r²SCAN+U+rVV10 run on hexagonal Cl9K3W2 (P63/m) finished: nearest neighbours (W–Cl) = 2.40 Å, nearest neighbours (K–Cl) = 3.14 Å
DFT (r2SCAN) run on orthorhombic BaS6Y4 (Cmcm) finished: reflectance (450 nm) = 15 %, reflectance (550 nm) = 11 %, reflectance (633 nm) = 12 %, reflectance (650 nm) = 12 %